Relaxed structures from a DFT study of these cases, among others:
- the reaction ZrH2* + F* + H2(g) → ZrH3* + HF(g) at the added Zr atom (originally bonded to 6 F) on β-ZrF4(100) with one added ZrF4 unit
- the reaction ZrH3* + F* → ZrH3F(g) at the added Zr atom (originally bonded to 6 F) on β-ZrF4(100) with one added ZrF4 unit
- the reaction Zr* + 4 F* → ZrF4(g) at the added Zr atom (originally bonded to 6 F) on β-ZrF4(100) with one added ZrF4 unit
- the reaction Zr* + 4 F* + 3 H2(g) → ZrH3F(g) + 3 HF(g) at the added Zr atom (originally bonded to 6 F) on β-ZrF4(100) with one added ZrF4 unit
- the etch reaction ZrF4(s) + 3 H2(g) → ZrH3F(g) + 3 HF(g) of bulk ZrF4 (C2/c)
- the reaction ZrH2* + F* + SiH4(g) → ZrH3* + SiH3F(g) at the added Zr atom (originally bonded to 6 F) on β-ZrF4(100) with one added ZrF4 unit
- the reaction Zr* + 4 F* + 3 SiH4(g) → ZrH3F(g) + 3 SiH3F(g) at the added Zr atom (originally bonded to 6 F) on β-ZrF4(100) with one added ZrF4 unit
- the added Zr atom (originally bonded to 6 F) carrying 2 H (the surface has 2 F fewer) on β-ZrF4(100) with one added ZrF4 unit

They can include metastable forms and reference structures, such as a clean host or a free molecule. Learned potentials proposed many of the starting structures, and made any amorphous part.

A slab (F129H3Zr33), relaxed in r2SCAN+rVV10 with the first 54 atoms held:
165
Lattice="12.5928 0 0 3.1541 12.1914 0 0 0 35" pbc="T T F"
F 8.293 0.229 6.013
F 3.203 1.425 6
F 3.574 6.325 6.014
F 11.076 7.521 6
F 10.513 4.226 6.604
F 6.764 6.041 6.618
F 5.794 10.322 6.604
F 14.638 12.137 6.617
F 1.495 4.386 6.896
F 9.369 10.482 6.896
F 5.878 0.895 7.079
F 13.751 6.991 7.079
F 4.005 3.724 7.285
F 11.879 9.819 7.285
Zr 4.113 1.719 7.613
Zr 2.83 5.574 7.57
Zr 11.987 7.815 7.613
Zr 10.704 11.67 7.57
F 10.845 2.102 8.087
F 6.126 8.197 8.088
F 8.74 5.354 8.188
F 4.021 11.45 8.188
F 11.486 5.972 8.32
F 6.767 12.068 8.32
F 4.787 5.819 8.4
F 12.66 11.915 8.4
Zr 11.532 0.152 8.48
Zr 10.416 4.125 8.471
Zr 6.812 6.248 8.48
Zr 5.697 10.221 8.471
F 7.436 0.999 9.049
F 2.662 2.151 9
F 2.717 7.094 9.049
F 10.536 8.247 9.001
F 0.376 1.393 9.327
F 5.309 2.244 9.284
F 8.855 3.015 9.265
F 12.305 3.808 9.312
F 6.688 4.335 9.289
F 8.249 7.488 9.327
F 13.182 8.34 9.285
F 4.135 9.111 9.265
F 7.586 9.904 9.312
F 14.561 10.431 9.289
F 2.225 4.56 9.396
F 10.1 10.656 9.396
F 10.72 0.757 10.428
Zr 7.088 2.545 10.386
Zr 1.327 2.974 10.4
F 10.132 5.055 10.414
F 6.001 6.853 10.428
Zr 2.369 8.641 10.386
Zr 9.201 9.069 10.4
F 5.413 11.15 10.414
F 6.218 0.948 11.439
F 1.836 1.185 11.439
F 14.046 7.076 11.448
F 9.732 7.306 11.45
F 11.055 9.481 11.374
F 8.64 1.632 11.496
F 3.072 3.348 11.525
F 8.036 4.035 11.464
F 13.384 4.663 11.518
F 3.911 7.72 11.497
F 3.32 10.127 11.478
F 12.289 2.455 11.56
F 5.627 3.487 11.563
F 7.554 8.555 11.555
F 13.512 9.578 11.567
F 8.721 10.712 11.59
F 12.223 0.08 12.346
Zr 9.382 5.382 12.32
F 7.491 6.18 12.306
Zr 10.618 1.461 12.373
F 10.301 3.482 12.36
Zr 5.865 7.558 12.368
F 5.575 9.584 12.399
Zr 4.67 11.483 12.357
F 6.691 11.785 12.748
F 5.098 5.696 12.79
F 11.383 5.676 12.815
F 12.98 11.78 12.807
F 4.61 1.796 13.11
F 2.697 5.197 13.134
Zr 12.149 9.898 13.11
F 10.608 11.35 13.13
Zr 4.295 3.825 13.203
Zr 13.408 5.973 13.161
F 12.43 7.881 13.24
Zr 8.689 12.122 13.168
F 10.298 9.016 13.651
F 1.544 0.652 13.947
F 9.315 6.692 13.94
F 2.179 7.426 13.917
F 6.896 1.287 14.033
F 9.305 1.822 13.989
F 13.124 3.972 13.963
F 8.653 4.308 14.011
F 4.589 7.925 14.04
F 7.115 7.931 14.021
F 11.811 1.828 14.061
F 2.723 2.825 14.124
F 6.205 3.644 14.096
F 14.036 9.789 14.081
F 8.338 10.286 14.123
F 3.92 10.411 14.082
Zr 8.877 8.417 15.008
F 4.862 0.336 15.138
Zr 7.844 2.765 15.134
F 4.14 4.628 15.124
F 12.942 6.123 15.134
Zr 0.98 2.288 15.17
Zr 3.023 8.84 15.171
F 11.894 10.511 15.177
F 10.894 7.696 15.539
F 0.258 0.622 16.158
F 8.33 0.809 16.152
F 3.35 7 16.206
F 13.783 8.318 16.203
F 7.326 9.197 16.166
F 2.643 1.446 16.304
F 9.477 3.059 16.303
F 1.864 3.904 16.29
F 7.409 4.472 16.32
F 6.212 2.296 16.379
F 12.159 3.026 16.407
F 8.398 6.957 16.382
F 4.736 9.05 16.439
F 9.736 9.819 16.351
F 15.155 10.384 16.454
F 11.311 5.305 16.989
Zr 12.236 7.09 16.987
Zr 11.2 11.18 17.001
Zr 4.555 1.232 17.076
Zr 3.291 5.15 17.097
F 5.358 5.565 17.203
F 6.952 11.504 17.326
F 9.466 12.185 17.348
F 4.088 3.227 17.386
F 13.966 6.073 17.576
H 10.387 7.319 17.61
F 11.808 9.122 17.558
F 13.039 11.393 17.657
F 10.876 1.389 17.81
Zr 7.335 5.806 17.914
Zr 6.174 9.69 17.879
F 4.585 11.012 17.943
Zr 10.746 3.463 18.038
Zr 15.278 11.919 17.987
F 9.151 4.859 18.132
F 6.356 7.62 18.065
F 8.214 9.515 18.605
F 0.552 1.035 18.917
F 10.607 10.592 18.914
F 4.598 1.198 18.951
F 12.266 3.96 19.046
F 3.426 5.294 18.959
H 11.777 7.257 18.961
Zr 10.076 8.52 18.972
F 8.629 7.066 19.147
F 6.753 4.882 19.431
F 14.872 10.765 19.431
F 9.747 2.843 19.531
F 5.798 9.555 19.716
H 10.654 8.279 20.674
